Computed values

According to r2SCAN meta-GGA, Pt5Ag6 (C2/m) has a width of the energy range where the principal components of Re ε differ in sign of 0.00 eV and a mean imaginary dielectric constant ε₂ due to interband transitions at wavelengths of 800 to 2500 nm of 37.
According to r2SCAN+rVV10, PdTeSe (P3m1, #156) has a width of the energy range where the principal components of Re ε differ in sign of 0.00 eV and a mean imaginary dielectric constant ε₂ due to interband transitions at wavelengths of 800 to 2500 nm of 52.
At the r2SCAN meta-GGA level, Sr2Pt3ZnAs4 (P-4m2, #115) shows a width of the energy range where the principal components of Re ε differ in sign of 0.00 eV and a mean imaginary dielectric constant ε₂ due to interband transitions at wavelengths of 800 to 2500 nm of 29.
According to r2SCAN meta-GGA, MgCo2Ge2 (I4/mmm, #139) has a width of the energy range where the principal components of Re ε differ in sign of 0.00 eV and a mean imaginary dielectric constant ε₂ due to interband transitions at wavelengths of 800 to 2500 nm of 27.
At the r2SCAN meta-GGA level, Li2PtGa2 (R-3m, #166) shows a width of the energy range where the principal components of Re ε differ in sign of 0.00 eV and a mean imaginary dielectric constant ε₂ due to interband transitions at wavelengths of 800 to 2500 nm of 16.
According to r2SCAN meta-GGA, La3Y2 (R-3m) has a width of the energy range where the principal components of Re ε differ in sign of 0.00 eV and a mean imaginary dielectric constant ε₂ due to interband transitions at wavelengths of 800 to 2500 nm of 38.
According to r2SCAN meta-GGA, Sr2Ni4InSn3 (P-4m2, #115) has a width of the energy range where the principal components of Re ε differ in sign of 0.00 eV and a mean imaginary dielectric constant ε₂ due to interband transitions at wavelengths of 800 to 2500 nm of 31.
According to r2SCAN meta-GGA, CaScPd2 (P4/mmm, #123) has a width of the energy range where the principal components of Re ε differ in sign of 0.00 eV and a mean imaginary dielectric constant ε₂ due to interband transitions at wavelengths of 800 to 2500 nm of 28.
According to r2SCAN+rVV10, La6Sb3P2Se (C2/m, #12) has a width of the energy range where the principal components of Re ε differ in sign of 0.00 eV and a mean imaginary dielectric constant ε₂ due to interband transitions at wavelengths of 800 to 2500 nm of 2.6.
At the r2SCAN meta-GGA level, Sr2PdAuIn4 (Amm2, #38) shows a width of the energy range where the principal components of Re ε differ in sign of 0.00 eV and a mean imaginary dielectric constant ε₂ due to interband transitions at wavelengths of 800 to 2500 nm of 33.
At the r2SCAN meta-GGA level, Y3Ag2Zn9 (Immm, #71) shows a width of the energy range where the principal components of Re ε differ in sign of 0.00 eV and a mean imaginary dielectric constant ε₂ due to interband transitions at wavelengths of 800 to 2500 nm of 46.
According to r2SCAN meta-GGA, LaMg4Ni (Pmma) has a width of the energy range where the principal components of Re ε differ in sign of 0.00 eV and a mean imaginary dielectric constant ε₂ due to interband transitions at wavelengths of 800 to 2500 nm of 38.
According to r2SCAN meta-GGA, Ti2Nb6Pt (C2/m, #12) has a width of the energy range where the principal components of Re ε differ in sign of 0.00 eV and a mean imaginary dielectric constant ε₂ due to interband transitions at wavelengths of 800 to 2500 nm of 67.
At the r2SCAN meta-GGA level, CaPtZn2 (Pnma, #62) shows a width of the energy range where the principal components of Re ε differ in sign of 0.00 eV and a mean imaginary dielectric constant ε₂ due to interband transitions at wavelengths of 800 to 2500 nm of 36.
At the r2SCAN meta-GGA level, CaAu2Sn3 (C2/m, #12) shows a width of the energy range where the principal components of Re ε differ in sign of 0.00 eV and a mean imaginary dielectric constant ε₂ due to interband transitions at wavelengths of 800 to 2500 nm of 48.
According to r2SCAN meta-GGA, Ta5Nb2Ni6 (R-3m, #166) has a width of the energy range where the principal components of Re ε differ in sign of 0.00 eV and a mean imaginary dielectric constant ε₂ due to interband transitions at wavelengths of 800 to 2500 nm of 66.